First-principles data

Calculations on TiNiAl$_{5}$ (R3m) with mBEEF yield a density of states within about 0.4 eV of the Fermi level of 0.489 states/eV per atom.